Simulation summary

[r²SCAN] MnPt7Si2 [I4/mmm], (100) surface, 3.9 Å film (remark: not the ground state): net magnetization = 0.5 μB per atom
[GGA-PBEsol] LaSb, (110) film, about 15 Å thick, with Gd for the outermost La: net magnetization = 1.5 μB per atom
[GGA-PBEsol] rhombohedral RuRh₂Co intermetallic [R3̄m], (112̄0) surface, t_film = 4.0 Å: net magnetization = 0.5 μB per atom
[HISS] Ir4Co5 [I4/mmm], (110) surface, 11.0 Å film: net magnetization = 1.4 μB per atom
[GGA-PBEsol] trigonal H₆LiMnRbTl [P3m1]: net magnetization = 0.2 μB per atom
[r2SCAN+rVV10] monoclinic Cr₂Rh₅ intermetallic [C2/c], (001) surface, t_film = 16.9 Å (remark: doubtful): net magnetization = 0.5 μB per atom
[SOGGA11] rhombohedral strontium manganese fluoride (SrMnF₆) [R3̄m]: net magnetization = 0.4 μB per atom
[mBEEF] ScZr₈ intermetallic, (101̄0)-cut slab, thickness ≈ 7 Å, indexed as {11-20} in the underlying hexagonal cell, Ti substituted for the outermost Zr: net magnetization = 1.2 μB per atom
[vdW-DF-cx] manganese gallium silicide (Mn₂Ga₂Si), (0001)-cut slab, slab thickness of about 10 Å, indexed in the ordered cell, Ga atoms nearest the surface replaced with Al: net magnetization = 0.7 μB per atom
[r2SCAN-L] monoclinic rhodium silver fluoride (RhAg₂F₈) [C2/m]: net magnetization = 0.2 μB per atom
[HSE] monoclinic CoGeO₃, (001) surface, t_film = 4.9 Å: net magnetization = 0.6 μB per atom
[r²SCAN] rhombohedral Co₄NiCu₂ intermetallic [R3̄m], (112̄0) surface, t_film = 4.9 Å: net magnetization = 1.1 μB per atom
[GGA-PBEsol] trigonal strontium vanadium zinc fluoride (SrVZnF₆) [P312]: net magnetization = 0.3 μB per atom
[GGA-PBEsol] monoclinic strontium manganese zirconium nitride (SrMnZrN₃) [P2₁/m]: net magnetization = 0.2 μB per atom
[r²SCAN] orthorhombic Ni₅In intermetallic [Cmmm], (100) surface, t_film = 3.6 Å: net magnetization = 0.6 μB per atom
[r²SCAN] monoclinic titanium zirconium molybdenum selenide (Ti₂ZrMoSe₈) [C2/m]: net magnetization = 0.2 μB per atom